Simulation summary

| crystal | symmetry | method | frequency of the uppermost I NQR line [MHz] |
|---|---|---|---|
| Fr2AgBiI6 | Fm-3m | r2SCAN+rVV10 | 231 |